Simulation summary

Task: estimate the transition-state theory on HSE06-D3(BJ)//r2SCAN+rVV10 result for H2 adsorbed on a full inhibitor layer of ethanol (bound by EtOH + OH* → C2H5O* + H2O; 4.1 per nm²) on amorphous TiO2 with 4.1 OH per nm² (1.46 nm² cell) (remark: r2SCAN+rVV10 missed its lab check on layers' densities and losses; one patch of a glass that a learned potential made).
Answer: Arrhenius activation energy of molecular desorption (250 °C) 0.02 eV, log10 of the rate constant of molecular desorption in s⁻¹ (150 °C) 12.4, log10 of the rate constant of molecular desorption in s⁻¹ (250 °C) 12.5, log10 of the rate constant of molecular desorption in s⁻¹ (350 °C) 12.5 and log10 of the rate constant of molecular desorption in s⁻¹ (450 °C) 12.5

Q: What does transition-state theory on optB88-vdW//r2SCAN+rVV10 give for the reaction MoCl5 → MoCl4* + Cl* at a full inhibitor layer of aniline (bound by aniline → aniline*; 1.8 per nm²), less one molecule per cell, on bare platinum(111) (1.67 nm² supercell, gas pressure 10 Pa) (remark: not checked against measurements; its electronic state is in doubt; the product can fall back, so it assumes a further step that takes 1 s; with estimated vibrations)?
A: The log10 of the net rate per site in s⁻¹, ignoring competing reactions (250 °C) is 1.7, the log10 of the net rate per site in s⁻¹, ignoring competing reactions (400 °C) is 1.5 and the log10 of the net rate per site in s⁻¹, ignoring competing reactions (550 °C) is 1.3.

Q: What does scalar-relativistic ωB97M-V give for a neutral Ga atom interacting with a neutral Te atom in vacuum (energies in the center-of-mass system, collision at zero impact parameter, lowest state found) (remark: not checked against measurements)?
A: The distance of closest approach (at 1000 eV) is 0.648 Å and the distance of closest approach (at 3000 eV) is 0.4625 Å.

Q: What does DD-RSH-CAM give for a H atom occupying an O lattice site (HO) in ceria (CeO₂) (Fm3̄m, cubic) (remark: this charge state isn't settled)?
A: The distance from the H atom to its nearest neighbour, O (charge +3) is 0.96 Å, the displacement of the H atom from the lattice site (charge +3) is 1.93 Å, the distance from the H atom to its nearest neighbour, Ce (charge +1) is 2.44 Å, the displacement of the H atom from the lattice site (charge +1) is 0.00 Å, the distance from the H atom to its nearest neighbour, Ce (charge 0) is 2.43 Å and the displacement of the H atom from the lattice site (charge 0) is 0.05 Å.

Task: estimate the PBEsol ΔSCF on r2SCAN+rVV10 geometries result for a Hf atom (in Cl2Hf; bonded to 2 Cl, and to 3 Si of the surface) of reacted HfCl4 (split into Cl2Hf (on Si) and 2 × Cl (on Si)) on clean Si(100)-p(2×2) surface with asymmetric dimers (coverage 0.85 × 10¹⁴ cm⁻²) (remark: not checked against measurements; other products may be lower; less sure, as electrons probably drifted into a level that the hole pulls down; less sure for a transition metal in a compound).
Answer: core-level Hf 4f7/2 binding-energy shift (relative to Hf bonded to 4 Cl in gaseous HfCl4) -3.18 eV

Task: estimate the rev-vdW-DF2 result for the reaction Ni(CH3N(CH3)CHCH(CH3)O)(dmap)* → Ni(dmap)* + CH3N(CH3)CHCH(CH3)O* on Ni/Si-terminated NiSi(111) (dmap: 1-dimethylamino-2-propoxide) (remark: this method missed its lab check; the saddle has no imaginary mode on a rigid slab; the barrier may be too low, as DFT didn't follow the whole path).
Answer: activation barrier from the adsorbed reactant 0.23 eV

Task: estimate the B2GP-PLYP-D3(BJ)//ωB97X-D3(BJ) result for the gas-phase ion-pair formation e⁻ + AlMe2(OSiMe3) → AlMe(OSiMe3)⁺ (rearranged) + CH3⁻ + e⁻ (remark: not checked against measurements).
Answer: thermochemical threshold energy at 0 K 9.71 eV

Q: What does scalar-relativistic r2SCAN give for a neutral Br atom interacting with a neutral Zr atom in vacuum (classical trajectories on the repulsive branch of the lowest potential curve found, at the stated c.m. energy) (remark: not checked against measurements)?
A: The momentum-transfer cross section (at 100 eV) is 4.84 Å², the momentum-transfer cross section (at 300 eV) is 2.95 Å², the momentum-transfer cross section (at 1000 eV) is 1.54 Å² and the momentum-transfer cross section (at 3000 eV) is 0.815 Å².

Q: What does r2SCAN + spin-orbit coupling + a Boltzmann size-effect model give for Ni₂In₃ (P3̄m1, trigonal) (no grain boundaries, completely diffuse surface scattering, orientation average) (remark: not checked against measurements; its bulk resistivity comes from a calculation that missed its lab check)?
A: The square-wire resistivity at 295 K (5 nm wide) is 38.3 μΩ cm, the square-wire resistivity at 295 K (10 nm wide) is 23.0 μΩ cm, the square-wire resistivity at 295 K (20 nm wide) is 15.2 μΩ cm and the square-wire resistivity at 295 K (50 nm wide) is 10.4 μΩ cm.

Q: What does scalar-relativistic Hartree-Fock give for a neutral S atom interacting with a neutral Tl atom in vacuum (energies in the center-of-mass system, collision at zero impact parameter, lowest state found) (remark: not checked against measurements)?
A: The distance of closest approach (at 300 eV) is 0.851 Å, the distance of closest approach (at 1000 eV) is 0.611 Å and the distance of closest approach (at 3000 eV) is 0.4261 Å.

Task: estimate the BEEF-vdW on rescaled rev-vdW-DF2 geometries result for O at a subsurface interstitial site of the Al/Ni-terminated NiAl(110) surface (least strongly bound atom of the O adlayer (10.0 nm⁻², 7 per cell), lowest-energy site at a depth of up to 2.15 Å, other adatoms remaining on the surface) (remark: the same calculation in rev-vdW-DF2 missed its lab check on pure metals).
Answer: energy relative to O on the surface 0.86 eV

Task: estimate the rev-vdW-DF2 result for the band of the O-H stretch of OH bonded to two Hf (one mode per cell) at the reacting site after the step O-H* + SiMe3(NMe2) → O-SiMe3* + HNMe2 on hydroxylated monoclinic HfO2(-111), with 2.3 terminal OH and 2.3 bridging OH per nm² (1.3 nm² cell) (remark: not checked against measurements; the product may have lower forms).
Answer: infrared intensity (per cell, field normal to the surface) 3.0 km/mol

Task: estimate the transition-state theory on r2SCAN+rVV10 (no better than guessing on published processes) result for the initial uptake of bis(ethylcyclopentadienyl)ruthenium after the inhibitor butanal (100 Pa; a full layer wherever it stays) on bare Ru(0001) vs. a-TiO₂ (4.1 OH/nm²) (precursor partial pressure 10 Pa) (remark: this method missed its lab check on sticking probabilities; first steps on ideal surfaces, not a film's selectivity; one patch of a glass that a learned potential made; the limits are for a further step that takes 1 s or no time; this approach missed its lab check on selectivity; uptake on Ru(0001) is rough; uptake on TiO2 is rough).
Answer: lower limit of log10 of the uptake rate on Ru(0001) over that on TiO2 (150 °C) -12.4 and upper limit of log10 of the uptake rate on Ru(0001) over that on TiO2 (150 °C) 1.4

Task: estimate the optB88-vdW//r2SCAN+rVV10 result for the reaction [C2H3O2]* + Mo(PhEt)2 → [C2H3O2]Mo(PhEt)* + PhEt (Mo(PhEt)2 = bis(ethylbenzene)molybdenum) at a full inhibitor layer of acetic acid (bound by AcOH → C2H3O2* + ½ H2; 5.6 per nm²), less one molecule per cell, on clean TiN(100) (simulation cell cross-section 1.78 nm²) (remark: not checked against measurements).
Answer: reaction energy (from the separated reactants to the adsorbed products) -1.46 eV and reaction energy (from the separated reactants to the separated products) -0.93 eV

Q: What does binary-encounter-Bethe (BEB) theory on Hartree-Fock orbitals with an ωB97M-V threshold give for gaseous InF3(NHMe2) (name: (dimethylamine)trifluoroindium) (remark: not checked against measurements)?
A: The peak total electron-impact ionization cross section is 13.1 Å² and the electron energy at the peak of the ionization cross section is 104 eV.

Q: What does r2SCAN meta-GGA give for an O atom (bonded to 1 In and 2 Ga; 2.78 Å from the defect) at an O vacancy (charge +2; the missing O was bonded to 1 In, 1 Ga and 1 Zn; nearest metals Ga at 1.7 Å, Zn at 2.4 Å, In at 2.9 Å, Zn at 3.1 Å and In at 3.6 Å) in amorphous InGaZnO4 (cooled at 270 K/ps) (remark: not checked against measurements; a learned potential made the glass; the structure isn't a minimum in HSE06; without the cell's charged background, about 0.2 eV higher per unit of positive charge; with the core hole its sign may differ)?
A: The initial-state O 1s binding-energy shift (relative to its element's mean in the defect-free film) is 0.90 eV and the initial-state O 1s binding-energy shift (relative to the same atom without the defect) is -0.02 eV.